First-principles data

## CuPt-ordered Ga₂PAs
PET-OMat-S (machine-learned potential) results
cell volume per atom: 22.3 Å³ per atom

## PdCdHgAl (Pm, No. 6)
DFT (PBEsol) results
cell volume per atom: 18.4 Å³ per atom